compound, space group, method, reflectivity at 450 nm [%], reflectivity at 550 nm [%], reflectivity at 633 nm [%], reflectivity at 650 nm [%]
Ca3Au, P21/m, DFT-r2SCAN, 65, 69, 69, 69
tetragonal Ca2Pd3AuSn4, #115, DFT-r2SCAN, 42, 62, 70, 71
hexagonal Mg6NiAg2, #189, DFT-r2SCAN, 78, 74, 71, 72
orthorhombic Ni12GaB5, #71, DFT-r2SCAN, 57, 60, 61, 61
monoclinic Mo2NiRh6, #12, DFT-r2SCAN, 73, 71, 71, 71
tetragonal Mg8Sb, #139, DFT-r2SCAN, 78, 81, 83, 84
orthorhombic SrIr2Ga2, #70, DFT-r2SCAN, 48, 44, 43, 43
orthorhombic Tm3Cu4Sn4, #71, DFT-r2SCAN, 50, 47, 48, 50
monoclinic Ba2InBiSb, #11, r2SCAN+rVV10, 43, 39, 38, 38
cubic LiScPtIn, #216, DFT-r2SCAN, 45, 52, 43, 40
Mg2Sb, P4/nmm, DFT-r2SCAN, 49, 44, 44, 42
rhombohedral La2Pt7, #166, DFT-r2SCAN, 56, 60, 62, 62
ScPdAl2, Cmcm, DFT-r2SCAN, 49, 55, 56, 57
monoclinic Ti4GaAl, #12, DFT-r2SCAN, 54, 55, 54, 54
orthorhombic In3Ga, #63, DFT-r2SCAN, 91, 90, 90, 90
orthorhombic Al5Si, #65, DFT-r2SCAN, 90, 88, 85, 83
tetragonal Ca2Rh4ZnGe3, #115, DFT-r2SCAN, 53, 57, 60, 60
hexagonal Sc3PdGa3Ge2, #189, DFT-r2SCAN, 55, 52, 52, 51
orthorhombic VNiRuPt, #47, DFT-r2SCAN, 68, 68, 67, 67
trigonal Hf4Bi2AsP, #164, DFT-r2SCAN, 45, 44, 44, 44
monoclinic HfTiNb2C4, #10, DFT-r2SCAN, 42, 33, 31, 31
Er2Mn3Si5, P4/mnc, DFT-r2SCAN, 47, 49, 49, 49
CaAg2Au9, R-3m, DFT-r2SCAN, 49, 61, 70, 70
rhombohedral Ni2PdSi4, #166, DFT-r2SCAN, 46, 47, 50, 51